DFT results

We ran DD-r2SCAN on Nb replacing Hf (NbHf) in m-HfO2 (net spin 0 μB at charge +1 and 1 μB at charge 0) (remark: such values missed their lab check) and found that its Franck–Condon energy EFC in final charge state +1, from the ground-state geometry of initial charge state 0 is 0.95 eV, its S (q = +1, from the q = 0 geometry) is 15, its accepting-mode phonon energy ħΩ for charge state +1, along the +1/0 configuration coordinate is 56 meV, its Franck–Condon energy EFC in final charge state 0, from the ground-state geometry of initial charge state +1 is 0.97 eV, its S (q = 0, from the q = +1 geometry) is 16 and its accepting-mode phonon energy ħΩ for charge state 0, along the +1/0 configuration coordinate is 54 meV.